DFT results

perovskite SrTiO3, (001) film clamped to the lattice of SrRuO3, space group P1, pseudocubic axes a ≤ b, single domain at 0 K and fixed strain by LDA (remark: the same calculation in r2SCAN+rVV10 missed its lab check; a very soft mode makes the permittivity uncertain normal to the film; functionals disagree over twofold along one direction; functionals disagree on how polar it is; the cell is polar, so this may be a frozen ferroelectric's response; its symmetry isn't settled; omits the quantum motion that keeps real SrTiO3 non-polar) => lower bound on the mean static permittivity 350, through-thickness static relative permittivity 481, lower bound on the static permittivity along a 340, lower bound on the static permittivity along b 320, total (ionic + electronic) dielectric constant in the c direction 481
perovskite SrTiO3, (110) film at 0% biaxial strain, space group R3c, pseudocubic axes a ≤ b, single domain at 0 K and fixed strain by r2SCAN+rVV10 with PBEsol's Born charges and ε∞ (remark: this method missed its lab check; a very soft mode makes the permittivity uncertain normal to the film; functionals disagree over twofold along one direction; functionals disagree on how polar it is; the cell is polar, so this may be a frozen ferroelectric's response; its symmetry isn't settled; omits the quantum motion that keeps real SrTiO3 non-polar) => lower bound on the mean static permittivity 400, lower bound on the static permittivity normal to the film 340, lower bound on the static permittivity along a 390, lower bound on the static permittivity along b 370, lower bound on the static permittivity along c 460
CaTiO3 in its perovskite form, (001) film, +1% biaxial strain, space group P21, pseudocubic axes with a ≤ b, single domain, T = 0 K, constant strain by LDA (remark: the same calculation in r2SCAN+rVV10 missed its lab check; a very soft mode makes the permittivity uncertain normal to the film; functionals disagree on how polar it is; the cell is polar, so this may be a frozen ferroelectric's response; its symmetry isn't settled; r2SCAN+rVV10 overestimates undoped CaTiO3's permittivity) => lower bound on the mean static permittivity 1200, lower bound on the static permittivity normal to the film 130, static k-value in the a direction 1770, lower bound on the static permittivity along b 2500, lower bound on the static permittivity along c 130
Y-substituted rutile TiO2 (8-f.u. supercell, 2 Y_Ti, 1 oxygen vacancy), most stable configuration considered, (001) epilayer with -2% biaxial strain, C2 symmetry, undistorted rutile axes ordered so that a ≤ b, one domain, fixed cell, 0 K by LDA (remark: the same calculation in r2SCAN+rVV10 missed its lab check; a very soft mode makes the permittivity uncertain normal to the film; the cell is polar, so this may be a frozen ferroelectric's response; its symmetry isn't settled; undoped rutile TiO2 comes out much too soft) => lower bound on the mean static permittivity 38, lower bound on the static permittivity normal to the film 50.0, lower bound on the static permittivity along a 32, lower bound on the static permittivity along b 32, lower bound on the static permittivity along c 50.0
rutile phase of TiO2, (111) film coherently strained to RuO2, space group Cm, ideal rutile axes with a ≤ b, single domain, constant strain, T = 0 K by GGA-PBEsol (remark: the same calculation in r2SCAN+rVV10 missed its lab check; a very soft mode makes the permittivity uncertain normal to the film; its symmetry isn't settled; undoped rutile TiO2 comes out much too soft) => lower bound on the mean static permittivity 270, lower bound on the static permittivity normal to the film 350, static k-value in the a direction 137, static κ along the b axis 137, lower bound on the static permittivity along c 550
CaTiO3 in its perovskite form, (001) film clamped to the lattice of SrVO3, space group P21/m, pseudocubic axes a ≤ b, single domain at 0 K and fixed strain by GGA-PBEsol (remark: the same calculation in r2SCAN+rVV10 missed its lab check; a very soft mode makes the permittivity uncertain normal to the film; functionals disagree over twofold along one direction; its symmetry isn't settled; r2SCAN+rVV10 overestimates undoped CaTiO3's permittivity) => lower bound on the mean static permittivity 1700, through-thickness static relative permittivity 1100, static k-value in the a direction 4460, lower bound on the static permittivity along b 3000, total (ionic + electronic) dielectric constant in the c direction 1070
rutile cell of 16 TiO2 formula units in which tellurium replaces 1 of the titanium atoms, stress-free, space group Fmm2, the ideal rutile cell's axes a ≤ b, single domain at 0 K and fixed strain by r2SCAN+rVV10 with PBEsol's Born charges and ε∞ (remark: this method missed its lab check; a very soft mode makes the permittivity uncertain along one axis; functionals disagree on how polar it is; the cell is polar, so this may be a frozen ferroelectric's response; its symmetry isn't settled; undoped rutile TiO2 comes out much too soft) => lower bound on the mean static permittivity 590, lower bound on the static permittivity along a 430, lower bound on the static permittivity along b 430, total (ionic + electronic) dielectric constant in the c direction 1370